Calculated properties

Al$_3$Cu$_2$Ru (P-3m1) by r²SCAN+rVV10 → density of states within about 0.2 eV of the Fermi level 0.291 states/eV per atom